Computed values

Task: estimate the HSE06 result for Zn<sub>2</sub>NF in P4<sub>1</sub>2<sub>1</sub>2.
Answer: theoretical least direct gap 2.70 eV